With hybrid DFT (HSE06), we obtain for Ta_Pt point defect in suspended monolayer 1T-PtSe2 (remark: a charge is only barely stable; such values missed their lab check) a trap level Et − Ev (0/−1) of 1.94 eV, a trap depth Ec − Et (0/−1) of 0.04 eV and a (0/-1) transition level referenced to vacuum of -4.19 eV.

With DFT (r2SCAN), we obtain for an O atom (bonded to 1 In and 2 Ga at 1.86 to 2.09 Å) in InGaZnO4 (amorphous, low density, 4.75 g/cm³) (quenched structure 8, no defects) (remark: such values missed their lab check; a learned potential made the glass) a C_Q (e²qQ/h) of ¹⁷O of 5.19 MHz and a ηQ of 0.35.

Calculations on substitutional nitrogen on the tellurium site (N_Te) in tellurantimony (antimony tritelluride) (at the 6c position, 3 × Sb at ⟨d⟩ = 3.00 Å) with r2SCAN+rVV10 with HSE06 band edges (remark: this method missed its lab check) yield a q_max (stable charge states) of 0.00 e and a lowest thermodynamically stable charge state of -1 e.

With DFT-PBEsol, we obtain for polar orthorhombic (Pca21) HfO2 with Sr on 6.25% of the cation sites and compensating vacancies on 3.12% of the O sites, with the dopants filling adjacent cation planes in turn, normal to the polar phase's b axis (stress-free, Hf30Sr2O62 cell) (remark: not checked against measurements) a Hill-averaged bulk modulus of 192 GPa and an isotropic aggregate shear modulus, (GV + GR)/2 of 96 GPa.

Calculations on P42/nmc tetragonal Hf0.5Zr0.5O2, Mg on 9.38% of cation sites, compensating O vacancies on 4.69% of O sites (zero external stress, random alloy modelled by one Zr15Hf14Mg3O61 SQS) with DFT-PBEsol (remark: the same calculation in r2SCAN+rVV10 missed its lab check) yield an energy difference from the polar Pca2_1 phase, E − E(Pca2_1) of -18.8 meV per formula unit.

Calculations on a surface Ni atom (bonded to 4 Si, and to 2 C of the adsorbate; 0.2 Å above the adsorbate-free surface's top heavy atom) beside intact adsorbed acetylacetone (enol) on pristine NiSi(010) in the Pnma setting with b as the smallest lattice parameter (at a coverage of 0.89/nm²) with RPBE ΔSCF on r2SCAN+rVV10 geometries (remark: its lab check passed, but had no case like this; the thin slab distorts; the surface is metastable, as it has a lower form) yield a Ni 2p3/2 binding energy shift relative to the substrate peak of -0.68 eV.

With r2SCAN+rVV10, we obtain for Ni_4/θ-TaN(0001)-Ta (clean surface, Ta-terminated) (unreacted with the surface) (remark: this method missed its lab check; the slab's magnetism may be an artefact) an energy of the heaped or upright form less the flat-lying form of 1.85 eV.

Calculations on Si substituting for Al at the Σ5 (210)[001] symmetric tilt grain boundary in RuAl with the CsCl structure (solute coverage of one atom per 1.19 nm²) with DFT-PBEsol (remark: not checked against measurements) yield a Rice-Wang embrittlement energy per solute atom, signed negative for embrittlers and positive for cohesion enhancers, solute at its lowest-energy site on either fracture surface of 0.27 eV.